Relaxed structures from a DFT study of the etch step *Ga + *OH + HI(g) → *Ga-I + H2O(g) (HI turning OH into H2O) on GaAs(110), with one OH on each top Ga and one H on each top As

They can include metastable forms and reference structures, such as a clean host or a free molecule. Learned potentials proposed many of the starting structures, and made any amorphous part.

A slab (As30Ga30H23IO11), relaxed in r2SCAN+rVV10 with the first 42 atoms held:
95
Lattice="11.9803 0 0 0 11.2952 0 0 0 27.5" pbc="T T F"
H 0.693 4.458 6.005
H 4.683 4.457 6.003
H 8.671 4.458 6
H 0.688 10.106 6.002
H 4.677 10.106 6
H 8.676 10.107 6.001
O 3.862 4.509 6.504
O 7.853 4.507 6.505
O 11.853 4.505 6.507
O 3.858 10.156 6.504
O 7.857 10.155 6.505
O 11.848 10.156 6.504
H 2.028 2.266 6.864
H 6.022 2.264 6.863
H 10.014 2.266 6.864
H 2.027 7.912 6.863
H 6.022 7.912 6.863
H 10.016 7.911 6.863
Ga 0.007 5.607 7.942
Ga 4 5.609 7.94
Ga 7.993 5.608 7.94
Ga 0.006 11.257 7.94
Ga 3.999 11.257 7.94
Ga 7.994 11.256 7.94
As 2.003 1.36 8.065
As 5.997 1.359 8.065
As 9.991 1.36 8.066
As 2.004 7.007 8.065
As 5.997 7.007 8.065
As 9.991 7.006 8.065
Ga 1.995 2.848 10.015
Ga 5.989 2.847 10.014
Ga 9.982 2.848 10.015
As 0 4.254 9.992
As 3.993 4.253 9.988
As 7.986 4.253 9.988
Ga 1.995 8.495 10.015
Ga 5.989 8.495 10.014
Ga 9.983 8.493 10.014
As -0.001 9.901 9.988
As 3.993 9.901 9.988
As 7.987 9.9 9.988
As 1.998 1.413 11.991
As 5.989 1.413 11.995
As 9.982 1.408 11.984
Ga 3.998 5.646 11.996
Ga 7.985 5.653 11.989
Ga 11.977 5.661 11.985
As 2.002 7.065 11.995
As 5.988 7.071 11.998
As 9.981 7.07 11.993
Ga 0.001 11.293 11.994
Ga 3.994 11.291 12.005
Ga 7.981 11.293 11.99
Ga 6 2.841 13.977
Ga 9.982 2.847 13.951
Ga 1.993 2.866 13.952
As 4.003 4.251 13.999
As 7.99 4.253 13.986
As 11.971 4.253 13.973
Ga 1.983 8.479 13.99
Ga 6 8.484 13.991
Ga 9.978 8.495 13.977
As 0 9.901 14.004
As 3.991 9.881 14.022
As 7.985 9.903 13.999
As 6.022 1.347 15.929
As 1.992 1.389 15.902
As 10 1.384 15.907
As 1.983 6.965 15.917
As 6.005 6.994 15.936
As 9.986 7.004 15.922
Ga 3.99 0.01 16.015
Ga 7.998 5.594 16.043
Ga 11.962 5.58 16.029
Ga 0.001 11.265 16.049
Ga 4.002 5.6 16.056
Ga 8.032 11.243 16.058
H 6.005 2.247 17.134
H 2.051 2.28 17.112
H 10.027 2.296 17.103
H 1.967 7.863 17.124
H 6.041 7.901 17.136
H 10.013 7.902 17.129
O 11.812 4.461 17.449
O 3.866 4.481 17.476
O 7.867 4.472 17.461
O 8.058 10.099 17.456
O 11.81 10.176 17.486
H 8.893 10.141 17.935
H 0.63 4.439 17.986
H 4.674 4.446 17.998
H 8.675 4.442 17.983
H 0.644 10.115 18
I 3.84 10.02 18.221
